Zn2ZrTi2SnO10 in Cm | DFT-r2SCAN | mixing enthalpy with respect to Cm Zn2ZrTi3O10 and Cm Zn2ZrSn3O10: 19.59 meV atom⁻¹